Relaxed structures from a DFT study of these cases:
- the sublimation Hf2(C8H14NO2)2(OiPr)6(s) → Hf2(C8H14NO2)2(OiPr)6(g) (C8H14NO2 has SMILES COCCN=C(C)C=C(C)[O-]); molecular crystal, hypothetical packing copied from the Zr analogue
- the sublimation 1/2 Hf2(C8H14NO2)2(OiPr)6(s) → HfC17H35NO5(g) (C8H14NO2 has SMILES COCCN=C(C)C=C(C)[O-]); molecular crystal, hypothetical packing copied from the Zr analogue
- gaseous Hf2(C8H14NO2)2(OiPr)6 in the saturated vapor over solid Hf2(C8H14NO2)2(OiPr)6 (C8H14NO2 has SMILES COCCN=C(C)C=C(C)[O-]); molecular crystal, hypothetical packing copied from the Zr analogue
- gaseous HfC17H35NO5 in the saturated vapor over solid Hf2(C8H14NO2)2(OiPr)6 (C8H14NO2 has SMILES COCCN=C(C)C=C(C)[O-]); molecular crystal, hypothetical packing copied from the Zr analogue
- gaseous Hf2(C8H14NO2)2(OiPr)6 (C8H14NO2 has SMILES COCCN=C(C)C=C(C)[O-]); hypothetical packing copied from the Zr analogue
- gaseous HfC17H35NO5, the monomer of Hf2(C8H14NO2)2(OiPr)6 (C8H14NO2 has SMILES COCCN=C(C)C=C(C)[O-]); hypothetical packing copied from the Zr analogue

They can include metastable forms, forms that only their symmetry keeps from distorting, and reference structures, such as a clean host or a free molecule. Many lattices were held, and may come from another functional.

The crystal (HfC17H35NO5), relaxed in rev-vdW-DF2 with the lattice free:
{"group": "P-1", "cell": {"a": 10.099, "b": 10.216, "c": 11.889, "alpha": 109.31, "beta": 96.58, "gamma": 113.61}, "sites": [["C", "2i", 0.1585, 0.3697, 0.3705], ["C", "2i", 0.1777, 0.1493, 0.0001], ["C", "2i", 0.1806, 0.0147, 0.8964], ["C", "2i", 0.1901, 0.7249, 0.0768], ["C", "2i", 0.1905, 0.8561, 0.1828], ["C", "2i", 0.1945, 0.5349, 0.7524], ["C", "2i", 0.2007, 0.7908, 0.5414], ["C", "2i", 0.2086, 0.2906, 0.4423], ["C", "2i", 0.2301, 0.5092, 0.2443], ["C", "2i", 0.2329, 0.9347, 0.5146], ["C", "2i", 0.24, 0.4339, 0.8019], ["C", "2i", 0.3148, 0.0029, 0.2386], ["C", "2i", 0.3187, 0.1411, 0.3259], ["C", "2i", 0.3383, 0.0277, 0.9128], ["C", "2i", 0.3747, 0.0809, 0.6067], ["C", "2i", 0.4108, 0.5006, 0.8457], ["C", "2i", 0.4677, 0.2883, 0.3739], ["H", "2i", 0.0543, 0.2815, 0.2937], ["H", "2i", 0.0631, 0.1375, 0.9845], ["H", "2i", 0.071, 0.4874, 0.7274], ["H", "2i", 0.0962, 0.6894, 0.4736], ["H", "2i", 0.1035, 0.9022, 0.899], ["H", "2i", 0.121, 0.7079, 0.9891], ["H", "2i", 0.132, 0.4163, 0.1636], ["H", "2i", 0.1329, 0.4581, 0.434], ["H", "2i", 0.1336, 0.2668, 0.5014], ["H", "2i", 0.1367, 0.6137, 0.0871], ["H", "2i", 0.1874, 0.8128, 0.6355], ["H", "2i", 0.1932, 0.4284, 0.8814], ["H", "2i", 0.2001, 0.6002, 0.2963], ["H", "2i", 0.2125, 0.1506, 0.0921], ["H", "2i", 0.2312, 0.5358, 0.6688], ["H", "2i", 0.246, 0.6571, 0.8225], ["H", "2i", 0.2483, 0.9092, 0.4205], ["H", "2i", 0.2545, 0.2624, 0.0003], ["H", "2i", 0.294, 0.7614, 0.5343], ["H", "2i", 0.304, 0.7496, 0.0682], ["H", "2i", 0.3222, 0.3735, 0.5073], ["H", "2i", 0.3261, 0.5625, 0.2105], ["H", "2i", 0.338, 0.9279, 0.839], ["H", "2i", 0.3651, 0.1097, 0.7022], ["H", "2i", 0.3796, 0.0297, 0.0036], ["H", "2i", 0.3925, 0.1824, 0.5851], ["H", "2i", 0.4167, 0.0168, 0.21], ["H", "2i", 0.4173, 0.1368, 0.9084], ["H", "2i", 0.439, 0.4253, 0.8813], ["H", "2i", 0.4509, 0.7346, 0.6722], ["H", "2i", 0.454, 0.3824, 0.3575], ["H", "2i", 0.4596, 0.5058, 0.7681], ["H", "2i", 0.4637, 0.6201, 0.9204], ["H", "2i", 0.474, 0.0609, 0.6028], ["H", "2i", 0.4846, 0.6683, 0.5248], ["Hf", "2i", 0.028, 0.0633, 0.6633], ["N", "2i", 0.1996, 0.1409, 0.3616], ["O", "2i", 0.0659, 0.8218, 0.2152], ["O", "2i", 0.1021, 0.9618, 0.5118], ["O", "2i", 0.1269, 0.0111, 0.7797], ["O", "2i", 0.1777, 0.28, 0.7083], ["O", "2i", 0.2754, 0.4451, 0.3216]]}

A free molecule (34 C, 70 H, 2 Hf, 2 N and 10 O atoms), relaxed in rev-vdW-DF2:
118
pbc="F F F"
H 5.119 -1.54 2.149
H -5.119 1.54 -2.149
H 4.524 4.415 0.427
H 5.48 4.435 1.949
H 3.897 5.284 1.87
H -4.524 -4.415 -0.427
H -5.48 -4.435 -1.949
H -3.897 -5.284 -1.87
H 4.371 -3.788 -0.358
H 5.773 -3.142 0.559
H 5.451 -2.615 -1.125
H -4.371 3.788 0.358
H -5.773 3.142 -0.559
H -5.451 2.615 1.125
H 4.219 1.455 3.462
H 4.8 -0.201 3.809
H 3.112 0.243 4.142
H -4.219 -1.455 -3.462
H -4.8 0.201 -3.809
H -3.112 -0.243 -4.142
H 1.789 -3.59 -2.015
H 1.991 -3.951 -3.755
H 0.391 -3.463 -3.127
H 0.292 -1.478 -4.779
H 1.879 -1.953 -5.453
H 1.635 -0.303 -4.81
H 4.111 0.874 -3.667
H 4.772 2.528 -3.855
H 3.012 2.246 -3.978
H 4.904 1.86 -0.103
H 5.261 0.669 -1.382
H 5.914 2.331 -1.506
H -1.789 3.59 2.015
H -1.991 3.951 3.755
H -0.391 3.463 3.127
H -0.292 1.478 4.779
H -1.879 1.953 5.453
H -1.635 0.303 4.81
H -4.111 -0.874 3.667
H -4.772 -2.528 3.855
H -3.012 -2.246 3.978
H -4.904 -1.86 0.103
H -5.261 -0.669 1.382
H -5.914 -2.331 1.506
H 1.041 3.443 -1.245
H -0.474 4.294 -1.661
H -0.239 3.661 -0.008
H -0.831 0.834 -3.224
H -0.858 2.582 -3.606
H 0.678 1.778 -3.159
H -1.041 -3.443 1.245
H 0.474 -4.294 1.661
H 0.239 -3.661 0.008
H 0.831 -0.834 3.224
H 0.858 -2.582 3.606
H -0.678 -1.778 3.159
H 2.552 3.071 0.387
H 1.895 3.868 1.855
H -2.552 -3.071 -0.387
H -1.895 -3.868 -1.855
H 1.95 1.688 3.066
H 0.88 1.71 1.674
H -1.95 -1.688 -3.066
H -0.88 -1.71 -1.674
H 2.918 -1.713 -3.187
H 3.598 3.231 -1.761
H -2.918 1.713 3.187
H -3.598 -3.231 1.761
H -1.767 2.217 -1.358
H 1.767 -2.217 1.358
O 3.864 3.195 1.995
O -3.864 -3.195 -1.995
O 3.144 -1.443 -0.511
O -3.144 1.443 0.511
O 1.196 -1.019 -2.298
O 2.679 1.419 -1.473
O -1.196 1.019 2.298
O -2.679 -1.419 1.473
C 4.309 -1.158 1.527
C -4.309 1.158 -1.527
C 4.106 -1.769 0.307
C -4.106 1.769 -0.307
C 3.564 -0.051 2.047
C -3.564 0.051 -2.047
N 2.599 0.542 1.371
N -2.599 -0.542 -1.371
O -0.212 1.076 -0.624
O 0.212 -1.076 0.624
C 4.465 4.396 1.532
C -4.465 -4.396 -1.532
C 4.986 -2.894 -0.165
C -4.986 2.894 0.165
C 3.952 0.39 3.443
C -3.952 -0.39 -3.443
C 1.478 -3.299 -3.03
C 1.383 -1.364 -4.665
C 3.93 1.941 -3.455
C 5.045 1.733 -1.187
C -1.478 3.299 3.03
C -1.383 1.364 4.665
C -3.93 -1.941 3.455
C -5.045 -1.733 1.187
C -0.046 3.466 -1.074
C -0.404 1.813 -2.961
C 0.046 -3.466 1.074
C 0.404 -1.813 2.961
C 2.537 3.037 1.491
C -2.537 -3.037 -1.491
C 1.943 1.718 1.964
C -1.943 -1.718 -1.964
C 1.817 -1.83 -3.277
C 3.787 2.149 -1.948
C -1.817 1.83 3.277
C -3.787 -2.149 1.948
C -0.675 2.146 -1.499
C 0.675 -2.146 1.499
Hf 1.629 -0.005 -0.677
Hf -1.629 0.005 0.677

A free molecule (17 C, 35 H, 1 Hf, 1 N and 5 O atoms), relaxed in rev-vdW-DF2:
59
pbc="F F F"
H 0.906 2.534 3.867
H 1.914 -3.34 1.904
H 2.999 -3.205 3.332
H 3.682 -3.624 1.723
H -1.772 4.065 2.32
H -1.206 3.555 3.943
H -2.451 2.61 3.063
H 3.533 0.424 3.188
H 2.936 1.851 4.086
H 3.889 2.067 2.605
H -2.144 3.094 -2.297
H -3.925 3.009 -2.425
H -2.904 1.843 -3.319
H -4.115 -0.139 -2.188
H -5.164 1.01 -1.306
H -4.208 -0.2 -0.406
H -2.26 -2.203 -1.193
H -2.166 -3.924 -0.706
H -0.767 -3.138 -1.49
H -1.76 -2.015 2.561
H -2.88 -1.575 1.24
H -2.743 -3.279 1.765
H 0.588 -1.676 -3.229
H 1.891 -1.353 -4.411
H 2.29 -1.616 -2.69
H 0.277 2.045 -3.803
H 0.649 0.85 -5.079
H -0.616 0.503 -3.857
H 2.088 -1.709 0.235
H 3.882 -1.68 0.103
H 3.907 0.65 0.993
H 3.016 0.476 -0.537
H -3.134 2.05 -0.256
H -0.378 -3.337 0.958
H 2.387 0.818 -3.281
O 3.112 -1.633 2.043
O -0.804 1.923 1.094
O -1.819 0.735 -1.116
O -0.313 -1.357 0.452
O 1.059 0.532 -1.751
C 0.742 2.114 2.876
C -0.475 2.367 2.28
C 1.844 1.426 2.278
N 1.772 0.843 1.093
C 2.916 -3.024 2.252
C -1.526 3.2 2.956
C 3.123 1.438 3.088
C -3.002 2.409 -2.378
C -4.202 0.474 -1.276
C -1.599 -2.984 -0.785
C -2.18 -2.346 1.6
C 1.556 -1.169 -3.378
C 0.368 0.971 -4.021
C 3.012 -1.278 0.665
C 2.994 0.239 0.537
C -3.034 1.453 -1.188
C -1.066 -2.552 0.578
C 1.406 0.326 -3.107
Hf -0.121 0.451 -0.205

A free molecule (17 C, 35 H, 1 Hf, 1 N and 5 O atoms), relaxed in rev-vdW-DF2:
59
pbc="F F F"
H 2.285 -3.576 0.057
H 2.815 3.784 0.901
H 2 3.224 -0.612
H 3.642 2.605 -0.186
H 1.193 -2.543 -3.081
H 2.358 -3.645 -2.277
H 2.895 -2.077 -2.959
H 3.728 -2.236 2.627
H 2.763 -3.673 2.246
H 2.156 -2.477 3.424
H -2.572 -2.896 0.37
H -0.894 -3.332 -0.062
H -2.249 -3.836 -1.117
H -3.79 -1.091 -0.989
H -3.496 -2 -2.501
H -2.953 -0.304 -2.354
H -2.405 2.278 -2.117
H -2.027 3.589 -3.277
H -1.758 3.831 -1.525
H 0.852 1.106 -3.631
H -0.86 0.674 -3.399
H -0.418 1.956 -4.567
H -3.32 0.938 0.866
H -4.025 1.646 2.355
H -2.982 2.638 1.293
H -1.163 -0.534 3.602
H -2.927 -0.286 3.722
H -2.21 -0.945 2.217
H 2.937 2.154 2.736
H 3.747 0.983 1.628
H 2.588 -0.315 3.356
H 1.071 0.612 3.105
H -1.033 -1.886 -2.096
H 0.398 3.393 -2.707
H -1.731 1.884 3.32
O 2.015 1.858 0.889
O 1.448 -0.636 -1.246
O -1.2 -0.725 -0.407
O 0.117 1.987 -1.242
O -0.764 1.239 1.632
C 1.971 -2.533 0.084
C 1.797 -1.877 -1.134
C 2.018 -1.867 1.34
N 1.541 -0.644 1.496
C 2.666 2.939 0.208
C 2.079 -2.594 -2.43
C 2.699 -2.602 2.475
C -1.87 -3.03 -0.469
C -3.074 -1.253 -1.811
C -1.705 3.099 -2.344
C -0.169 1.512 -3.59
C -3.136 1.629 1.704
C -2.062 -0.231 3.042
C 2.769 1.344 2.002
C 1.963 0.198 2.608
C -1.734 -1.722 -1.248
C -0.286 2.547 -2.472
C -1.894 1.18 2.475
Hf 0.196 0.535 0.068
